* Ru(0001), with a quarter layer of O in hcp hollows (2×2), C atom (bonded to 3 H and C) of intact adsorbed BuSH, coverage 0.99 per nm²: RPBE ΔSCF on r²SCAN+rVV10 geometries (remark: not checked against measurements) core-level C 1s binding-energy shift (relative to C bonded to 3 H and C in gaseous BuSH, after adding the adsorbate-free surface's work function) -1.26 eV
* Si(SiH3)3-H + HOCl reaction (aqueous Si-H oxidation, cluster model of Si), 3 further explicit waters, etchant at 1 mol/L, one-step oxidation: LC-ωPBE-D3(BJ)/SMD//B3LYP-D4 (remark: this method missed its lab check; B3LYP-D4 and ωB97M-V disagree, so the saddle may be misplaced) Gibbs energy barrier at 25 °C (largest rise from the reactants or any minimum reached first) 170.2 kJ/mol, log10 of the Eyring rate per bond in s⁻¹ (25 °C, 1 mol/L of etchant) -17.0
* tantalum carbide in Fm-3m, cubic, nickel diffusion by exchange with a vacancy, on Ta's site, paired with a vacancy of Ta: r2SCAN Bader charge of Ni (at the transition state) 0.35 e, magnetic moment of Ni (at the transition state) 0.0 μB, relaxation volume (at the transition state) 3.8 Å³, shortest Ni-C distance (at the transition state) 1.90 Å
* Ti at the Cu(111)/Ta2N(0001) coincidence interface (trigonal Ta2N, Ta-terminated), one solute atom per 0.72 nm², matched at 13:9 surface cells, rotated by 13.9°, Ta2N strained by -1.2% and -1.2%: RPBE (remark: not checked against measurements; an idealized interface, with no sites tried inside the Ta2N) segregation energy from a substitutional site in bulk Cu (negative if bound) (most stable site) -0.42 eV
* alpha-quartz SiO2 in P3221, As on Si's site next to F on O's site, charge +1, spin 1/2, about C1 symmetry, nucleus: F with 1 Si at 1.58 Å, part of the defect, 2.97 Å from the atom with the most spin: DD-PBE0 on HSE06 geometries (remark: this charge is never the stable one) isotropic ¹⁹F hyperfine coupling a 6.50 MHz, axial ¹⁹F hyperfine coupling b (A∥ = a + 2b) 2.04 MHz, net spin on the atom (in its Voronoi cell) 0.001 electrons
* OH-terminated amorphous HfO2 (6.7 OH nm⁻²), reaction ZrCp(NMe2)3 → Zr(C5H5)(NMe2)2* + NMe2* (ZrCp(NMe2)3 = (cyclopentadienyl)tris(dimethylamido)zirconium), 1.19 nm² cell: rev-vdW-DF2//r²SCAN+rVV10 (remark: r2SCAN+rVV10 missed its lab check on barriers; a lower path may exist; one patch of a glass that a learned potential made; the saddle may be that of another motion) transition-state energy (relative to the separated reactants) 0.06 eV
* Ti3AlC2 in P63/mmc: PBEsol + Boltzmann transport (remark: the same calculation in r2SCAN missed its lab check) phonon-limited resistivity at 295 K (along a) 11.6 μΩ cm, phonon-limited resistivity at 295 K (along c) 60.7 μΩ cm, phonon-limited resistivity at 295 K (averaged over directions) 15.9 μΩ cm
* 6-layer MoSe2 with AbA BcB CaC AbA BcB CaC stacking, sites lettered from the bottom, anions in capitals: optB86b-vdW (remark: not checked against measurements) lattice constant (fixed at the lone layer's) 3.291 Å, interlayer binding energy (per interface) 24.98 meV/Å², electrostatic potential step (vacuum above minus below) -261.8 mV, out-of-plane 2D polarization (positive upward) -2.318 pC/m